Within HSE, Cs2BiAuBr6 (space group Fm-3m) is found to have a calculated smallest direct gap of 2.24 eV.